First-principles data

tetragonal iridium oxide in P4₂/mnm, #136, Y impurity, element-rich limits at μ_i = μ_i(pure element) or where a vacancy formation energy reaches zero, other compounds neglected by RPBE on r²SCAN geometries (remark: the same calculation in r2SCAN missed its lab check; this route is in doubt) -> equilibrium E_a for Ir-vacancy-assisted diffusion from the ground-state site, Ir-rich 6.19 eV, equilibrium activation energy for diffusion by the Ir vacancy mechanism, relative to its most stable site (O-rich limit) 4.36 eV